Computed values

* 4H-silicon carbide, complex formed by O at an interstitial site and Mg substituting for Si, 4H polytype, charge +1, spin 1/2, on the quasi-cubic site of Si, about C1 symmetry, nucleus: Si with 4 C at 1.86 to 1.88 Å, 1.86 Å from the atom with the most spin, the lower in isotropic coupling's size of 2 such: r2SCAN on HSE06 geometries net spin on the atom (in its Voronoi cell) 0.001 electrons
* the gas-phase dissociative electron attachment e⁻ + SbMe2(NiPr2) → SbMe(NiPr2) + CH3⁻: r2SCAN-D4//ωB97X-D3(BJ) (remark: not checked against measurements) thermochemical threshold energy at 0 K 2.33 eV